According to HSE06, the point defect Na_La (site 1 of 2) in La2W2O9 [P-1, #2] (site fraction 1/4) has a calculated widest band gap in the vicinity of the Fermi level of 2.312 eV, a calculated E_LUMO − E_HOMO of 2.266 eV, a M_tot per cell of 0.000 μ_B and a largest local magnetic moment (spin contribution) of 0.785 μ_B.

At the r2SCAN level, the (110) surface of Pt3PdNi4 [P4mm] (5.7 Å film) (remark: doubtful) shows an electron work function of 5.10 eV.

At the r2SCAN level, the (110) surface of Y4PtIn3 [P4/mmm] (10.0 Å film) shows a mean distance to the closest neighbouring atom of 3.105 angstrom, a z_max − z_min of the slab's atomic positions of 7.668 angstrom and a min. internuclear distance of 2.794 angstrom.

At the MS1 level, the point defect Ta_Fe (q = 0) in TaFeAs [Pnma, #62] (24 atoms per supercell) shows a DOS within ~0.4 eV of E_F of 0.541 states/eV per atom.

At the MGGAC level, a (100) slab of Ru2Si [C2/m, #12] (film 4.9 angstroms in thickness) shows a calculated band gap E_g of 0.00 eV.

At the LDA level, a (110) film of TiNb (about 14 Å thick, with Zn for the outermost Nb) shows an electron work function of 3.14 eV.

At the HSE06 level, the point defect V_Sr (q = 0) in SrPdSb [I4_1md, #109] (30 atoms per supercell) shows a DOS within ~0.4 eV of E_F of 0.418 states/eV per atom.

At the r2SCAN level, the point defect Zr_Co (q = 0) in Zr4CoCu3 [Pmm2, #25] (32-atom supercell, elemental reference states) shows a formation energy E_f of 1.60 eV.

At the rSCAN level, the point defect Sn_i (q = 0) in Sn2Se3 [R-3m, #166] (supercell size: 35 atoms, chemical potential limit: Sn-rich) (remark: doubtful: it includes the strain energy of another functional's geometry) shows a formation energy E_f of 1.29 eV.

At the PBEsol level, the point defect Ga_In (site 1 of 2) in Au13In3 [P-6m2, #187] (site fraction 1/6) (remark: doubtful) shows a DOS within ~0.4 eV of E_F of 0.295 states/eV per atom.

According to HSE06, the point defect In_Al (14-fold site) in ScTiNi4Al2 [P4/mmm, #123] (site fraction 1/8) has a substitution energy of 0.53 eV.

At the PBEsol level, VCr7C4O4 [Cm, #8] (remark: doubtful) shows an E_f of -0.76 eV per atom.